Calculated properties

Q: What does DFT (PBEsol) give for a dilute Bi impurity in Zr8N5 [P-4m2]?
A: The solution energy of Bi on the Zr site is 3.10 eV, the ΔH_sol(Bi on Zr site) at saturation is 3.95 eV and the ΔV per Bi-for-Zr substitution is 6.3 Å3.